compound & space group & case & method & remark & result \\
\hline
lead dioxide (PbO$_2$) & P2$_1$/c & - & r²SCAN & - & total magnetic moment per atom 0.00 Bohr magnetons per atom \\
CuPN2 & I-42d & - & r²SCAN & - & r2SCAN electronic dielectric constant 6.09 \\
Hf$_5$Si$_3$ & I4/mcm & - & r²SCAN & - & rigidity modulus 86 GPa; E-modulus 216 GPa \\
GaRu$_3$ & C2/m & (001) facet, slab: large & learned potential, on a structure that it relaxed and DFT didn't & - & MLIP adsorption energy of CO at the MLIP-relaxed geometry, without DFT relaxation -1.06 eV \\
Ru$_2$V$_2$Ti & I4/mmm & (112) facet & r²SCAN & - & surface energy per unit area 2.96 J m⁻² \\
Hf$_5$ScN$_3$ & C2/m & (111) facet & r²SCAN & - & surface energy per unit area 2.35 J m⁻² \\
CuLuO$_2$ & R$\bar{3}$m & - & the study of doping limits (r2SCAN, against HSE06's band edges) & - & E$_{pin}$(p-type) − E$_{VBM}$ -0.20 eV \\
ordered Mg$_{0.875}$Cd$_{0.125}$O & P4/mmm & - & the study of doping limits (r2SCAN, against HSE06's band edges) & - & E$_{pin}$(p-type) − E$_{VBM}$ -0.83 eV; n-type doping limit (E$_{CBM}$ − E$_F$) 1.58 eV \\
ScCoTe & F$\bar{4}$3m & - & rev-vdW-DF2 & - & total magnetic moment per atom 0.00 Bohr magnetons per atom \\
Pb$_4$Al$_2$AuZr$_8$N$_4$ & Pm & - & PBEsol & - & total magnetic moment per atom 0.00 Bohr magnetons per atom \\
Ag2SnCl6 & R-3 & - & r2SCAN+rVV10 & - & rigidity modulus 10 GPa; E-modulus 25 GPa \\
TaAgS$_3$ & Pnma & - & r²SCAN & - & total magnetic moment per atom 0.00 Bohr magnetons per atom \\
B2 ruthenium aluminide & Pm$\bar{3}$m & (310) facet & r²SCAN & - & surface energy per unit area 2.71 J m⁻² \\
Be$_3$ZnTe$_4$ & P3m1 & - & r2SCAN+rVV10 & - & V/N 23.8 Å^3/atom \\
WO2 & P21 & (011) surface & r2SCAN+U & may be polar & surface energy per unit area 1.64 J m⁻² \\
NiAu3Al8 & Pm-3m & - & r²SCAN & - & formation energy per atom -0.49 eV per atom \\
ZnNdAsO & R$\bar{3}$m & - & r²SCAN & - & mass density 6.65 g/cc; formation energy with respect to competing phases 10 meV/atom \\
NbTaLi$_2$O$_4$ & Amm2 & - & r2SCAN+rVV10 & - & V/N 9.4 Å^3/atom \\
NbTaK$_2$Te$_4$ & P$\bar{6}$m2 & (0001) facet & r2SCAN+rVV10 & may be polar & surface energy per unit area 0.58 J m⁻² \\
Pb(CO3)2 & Pa-3 & - & r²SCAN & - & B$_0$ 53 GPa \\
antiperovskite MgCo3C & Pm-3m & - & r²SCAN & - & B$_0$ 182 GPa \\
Pd$_2$Co & P$\bar{3}$m1 & - & r²SCAN & - & maximum atomic magnetic moment μ$_{max}$ 2.26 μ_B; saturation magnetic polarisation J$_s$ 0.76 T; absolute DOS spin polarization at E$_F$ 74 %; energy of the lowest non-ferromagnetic order relative to the ferromagnetic state 19 meV per magnetic atom \\
Sc$_4$Ca$_3$O$_9$ & C2/m & - & HSE06 & - & total magnetic moment per atom 0.00 Bohr magnetons per atom \\
MoMgN$_2$ & R3m & - & r²SCAN & - & rigidity modulus 191 GPa; E-modulus 461 GPa \\